DFT results

cubic BaTiO3 in Pm-3m, -1% uniaxial strain along [001] / DFT (LDA) (remark: doubtful: the differences between the cells may be largely numerical noise or rounding) / hole conductivity effective mass (directional harmonic mean): 1.070 mₑ
Hf3Ti5N8 in P-4m2 / SevenNet-l3i5 (machine-learned potential) / Debye temperature from elastic constants: 585.4 K